DFT results

With BEEF-vdW, we obtain for a (100)-oriented surface of Hf2ZrNi intermetallic (Pnma) (film thickness 8.8 Å) an E_vac − EF of 3.75 eV.
Calculations on the (010) surface of BaCF (C2/m) (4.3 Å film) with PBEsol yield an E_vac − E_CBM of 1.37 eV.
Calculations on La2CuZn4Ga3 intermetallic (C222) with HSE06 yield a D(E) averaged from about 0.4 eV below to about 0.4 eV above EF of 0.382 states/eV per atom.
With rev-vdW-DF2, we obtain for a Br dopant on a Te site (BrTe) (site 4 of 4) in ordered In0.625Ga0.375Te0.5Se0.5 (Pm) (1/8 substitution) (remark: doubtful) a total magnetization of the cell of 0.111 Bohr magnetons and a max. atomic spin moment ms of 0.014 Bohr magnetons.
Calculations on a neutral Al-on-Zr antisite defect (AlZr) (site 3 of 3) in Zr3Ta3Al2C4 (zirconium tantalum aluminum carbide) (P3m1) (36-atom host supercell) with PBEsol yield an average outward relaxation of the first-neighbor shell around the defect of -0.066 Å and a largest displacement of a host atom of 0.072 Å.
With LDA, we obtain for a Bi dopant on a Sn site (BiSn) (site 2 of 2) in SnGe5 (tin germanide) (P1) (1/6 substitution) (remark: doubtful: it includes the strain energy of another functional's geometry) a substitutional energy of 0.97 eV.
Calculations on a Mn dopant on a Ru site (MnRu) in RuCo2NiAl4 intermetallic (C2) (1/4 substitution) with HSE06 yield a D(E) averaged from about 0.4 eV below to about 0.4 eV above EF of 0.251 states/eV per atom, a spin polarisation in the vicinity of the Fermi level of 0.40 %, a total magnetization of the cell of 11.5 Bohr magnetons and a max. atomic spin moment ms of 3.724 Bohr magnetons.
With BEEF-vdW, we obtain for BaCaLa intermetallic (P4/nmm) a D(E) averaged from about 0.2 eV below to about 0.2 eV above EF of 1.491 states/eV per atom.
Calculations on a Ni dopant on an Al site (NiAl) (site 2 of 2) in MgZr12Al3 intermetallic (P4/mmm) (1/6 substitution) with r2SCAN yield a D(E) averaged from about 0.4 eV below to about 0.4 eV above EF of 0.922 states/eV per atom.
With r2SCAN, we obtain for a Pt dopant on a Co site (PtCo) (14-fold site) in Co5Al6 intermetallic (C2/m) (1/15 substitution) a D(E) averaged from about 0.4 eV below to about 0.4 eV above EF of 0.389 states/eV per atom.
Calculations on a (11-20)-oriented surface of RhCo3Pt intermetallic (R3m) (film thickness 7.8 Å) with PBEsol yield an E_vac − EF of 4.76 eV.
With PBEsol, we obtain for Zr2TiFe2Cu intermetallic (I4/mmm) a ΔHf of -0.21 eV atom⁻¹.